Computed values

1. clean Ru(0001) surface, surface Ru atom (bonded to 2 H and 9 Ru; level with the adsorbate-free surface's top heavy atom) beside reacted H2 (split into 2 × H (on Ru)), surface concentration Γ = 0.99 nm⁻²: r2SCAN ΔSCF on r2SCAN+rVV10 geometries (remark: other products may be lower) Ru 3d5/2 binding energy (referenced to the Fermi level, calibrated to one measured line) 279.72 eV, Ru 3d5/2 core-level shift with respect to the substrate line -0.27 eV, ΔBE_initial(Ru 3d5/2) vs. substrate peak -0.20 eV, Ru 3d5/2 XPS shift due to final-state effects, measured from the substrate's own peak -0.07 eV